Computed values

Boltzmann transport at a constant relaxation time (r²SCAN's bands fitted to HSE06's, with spin-orbit coupling) run on gold oxychloride in R-3, temperature: 600, bands: hse06, doping: 21 finished: Seebeck coefficient with 10²¹ electrons per cm³ at 600 K from the bands alone = -80 μV/K, conductivity mass with 10²¹ electrons per cm³ at 600 K = 1.85 mₑ, complexity factor with 10²¹ electrons per cm³ at 600 K = 0.7, peak power factor with electrons at 600 K for 10 fs = 16.0 μW/(cm K²), peak power factor with electrons at 600 K for 10 fs along the best axis = 24.0 μW/(cm K²), ratio of the best axis's peak power factor with electrons at 600 K to the worst axis's at that doping = 2.0
Boltzmann transport at a constant relaxation time (r²SCAN's bands fitted to HSE06's, with spin-orbit coupling) run on Mg2Ni3O8 in P63mc, temperature: 600, bands: hse06, doping: 21 finished: Seebeck coefficient with 10²¹ electrons per cm³ at 600 K from the bands alone = -144 μV/K, conductivity mass with 10²¹ electrons per cm³ at 600 K = 2.18 mₑ, complexity factor with 10²¹ electrons per cm³ at 600 K = 1.5, peak power factor with electrons at 600 K for 10 fs = 27.2 μW/(cm K²), peak power factor with electrons at 600 K for 10 fs along the best axis = 36.0 μW/(cm K²), ratio of the best axis's peak power factor with electrons at 600 K to the worst axis's at that doping = 3.6
Boltzmann transport at a constant relaxation time (r²SCAN's bands fitted to HSE06's, with spin-orbit coupling) run on BaSr2PbTe4 in Cmmm, temperature: 600, bands: hse06, doping: 21 finished: Seebeck coefficient with 10²¹ electrons per cm³ at 600 K from the bands alone = -66 μV/K, conductivity mass with 10²¹ electrons per cm³ at 600 K = 0.85 mₑ, complexity factor with 10²¹ electrons per cm³ at 600 K = 1.6, peak power factor with electrons at 600 K for 10 fs = 16.1 μW/(cm K²), peak power factor with electrons at 600 K for 10 fs along the best axis = 34.1 μW/(cm K²), ratio of the best axis's peak power factor with electrons at 600 K to the worst axis's at that doping = 8.6
Boltzmann transport at a constant relaxation time (r²SCAN's bands fitted to HSE06's, with spin-orbit coupling) run on IrPTe in P213, temperature: 600, bands: hse06, doping: 21 finished: Seebeck coefficient with 10²¹ electrons per cm³ at 600 K from the bands alone = -59 μV/K, conductivity mass with 10²¹ electrons per cm³ at 600 K = 1.18 mₑ, complexity factor with 10²¹ electrons per cm³ at 600 K = 0.8, peak power factor with electrons at 600 K for 10 fs = 8.4 μW/(cm K²), peak power factor with electrons at 600 K for 10 fs along the best axis = 8.4 μW/(cm K²), ratio of the best axis's peak power factor with electrons at 600 K to the worst axis's at that doping = 1.0